Simulation summary

RbVBr6 [F-43m], +4.5% uniaxial strain along [001]; GLLB-SC; calculated Eg: 0.92 eV
C₁₂H₈O₄S₄ [C222₁], (001)-plane biaxial strain: -2.4%; sX-LDA; calculated Eg: 1.90 eV
germanium(IV) chloride [I-42m], pressurized to 6 GPa; HSE06+D3; calculated Eg: 5.37 eV
C4H6Se4 [P21/c], on the lattice of C4H6S4; vdW-DF2; calculated Eg: 0.19 eV